Calculated properties

GGA-PBE predicts that a neutral Al vacancy in SbNi2AlO6 in R3 (40-atom cell) has a net spin moment of the cell of 1 μB and a largest spin moment on one atom of 1.487 μB.